DFT results

Task: estimate the r2SCAN+U result for NaCl-type CeO.
Answer: Ce–O nearest-neighbor distance 2.53 angstrom

Q: What does r2SCAN+rVV10 give for monoclinic CrPSeS₃ (space group C2/m)?
A: The P–S nearest-neighbor distance is 2.02 angstrom, the P–Se nearest-neighbor distance is 2.26 angstrom and the Cr–S nearest-neighbor distance is 2.39 angstrom.

Q: What does r2SCAN+rVV10 give for triclinic C₆H₁₀N₄O₈S₂Zn (space group P1̄)?
A: The Zn–O nearest-neighbor distance is 2.09 angstrom.

Q: What does r2SCAN give for Ba3YIrO6 (space group R-3c)?
A: The Ir–O nearest-neighbor distance is 2.12 angstrom, the Y–O nearest-neighbor distance is 2.28 angstrom and the Ba–O nearest-neighbor distance is 2.67 angstrom.

Task: estimate the r2SCAN result for trigonal Li₁₄P₂O₃N₆ (space group P3̄).
Answer: P–N nearest-neighbor distance 1.62 angstrom, P–O nearest-neighbor distance 1.75 angstrom, Li–N nearest-neighbor distance 1.96 angstrom and Li–O nearest-neighbor distance 1.99 angstrom

Q: What does r2SCAN+rVV10 give for hexagonal BaCaAs₂ (space group P6̄m2)?
A: The d_NN(As–As) is 2.52 angstrom, the Ca–As nearest-neighbor distance is 3.02 angstrom and the Ba–As nearest-neighbor distance is 3.35 angstrom.

Task: estimate the r2SCAN result for trigonal MgZn₂As₂ (space group P3̄m1).
Answer: Zn–As nearest-neighbor distance 2.50 angstrom and Mg–As nearest-neighbor distance 2.83 angstrom

Task: estimate the r2SCAN+rVV10 result for PbSe2 (space group Pa-3).
Answer: d_NN(Se–Se) 2.37 angstrom and Pb–Se nearest-neighbor distance 3.06 angstrom

Task: estimate the r2SCAN+rVV10 result for Ag2TeS (space group Cmc21).
Answer: Ag–S nearest-neighbor distance 2.53 angstrom and Te–S nearest-neighbor distance 2.54 angstrom

Q: What does r2SCAN+rVV10 give for orthorhombic BaLaCuSe₃ (space group Cmcm)?
A: The Cu–Se nearest-neighbor distance is 2.46 angstrom, the La–Se nearest-neighbor distance is 2.94 angstrom and the Ba–Se nearest-neighbor distance is 3.25 angstrom.

Task: estimate the r2SCAN result for trigonal LaF₃ (space group P3̄c1).
Answer: La–F nearest-neighbor distance 2.42 angstrom

Q: What does r2SCAN+rVV10 give for orthorhombic CoFeS₂ (space group Aem2)?
A: The Co–S nearest-neighbor distance is 2.25 angstrom and the Fe–S nearest-neighbor distance is 2.27 angstrom.

Q: What does r2SCAN give for rhombohedral ThB₂C (space group R3̄m)?
A: The B–C nearest-neighbor distance is 1.50 angstrom and the Th–C nearest-neighbor distance is 2.58 angstrom.

Task: estimate the r2SCAN+U result for rhombohedral La₂CuFeO₆ (space group R3̄).
Answer: Fe–O nearest-neighbor distance 1.97 angstrom, Cu–O nearest-neighbor distance 1.98 angstrom and La–O nearest-neighbor distance 2.43 angstrom

Task: estimate the r2SCAN result for monoclinic KLiTmF₅ (space group P2₁/c).
Answer: Li–F nearest-neighbor distance 1.83 angstrom, Tm–F nearest-neighbor distance 2.16 angstrom and K–F nearest-neighbor distance 2.59 angstrom

Task: estimate the r2SCAN result for Zr3GaC2 (space group P63/mmc).
Answer: Zr–C nearest-neighbor distance 2.26 angstrom and Zr–Ga nearest-neighbor distance 2.98 angstrom